With r2SCAN ΔSCF, we obtain for Ba on Hf's site next to a vacancy of O in monoclinic HfO2 [P21/c] (charge -2, on the O site with 3 Hf at 2.04 to 2.14 Å, atom: Ba with 8 O at 2.39 to 3.37 Å, part of the defect) (remark: such values missed their lab check, which had only other elements) a Ba 3d BE shift referenced to the barium-on-hafnium defect with charge -2 of 0.04 eV, a Ba 3d initial-state CLS vs. Ba_Hf (q = -2) of 0.38 eV and a final-state component of the Ba 3d CLS (vs. Ba_Hf with q = -2) of -0.34 eV.